Simulation summary

Crystal & Case & Method & Net magnetic moment [μB per atom] \\
\hline
C14 Fe$_2$W & - & r2SCAN+rVV10 & 1.54 \\
vanadium dioxide(R) & -2.4% uniaxial strain along [001] & PBEsol & 0.32 \\